DFT results

SiO2(101) (α-cristobalite, 4.9 single silanols/nm²), band of the antisymmetric N-C stretch of CH2 bonded to C and N (mixed with the rock of CH3 bonded to C; one mode per cell) at the reacting site after the step O-H* + SiMe3(NEt2) → O-SiMe2(NEt2)* + CH4, 1.6 nm² surface cell
functional: rev-vdW-DF2
remark: the product may have lower forms
mean length of the stretching bonds: 1.487 Å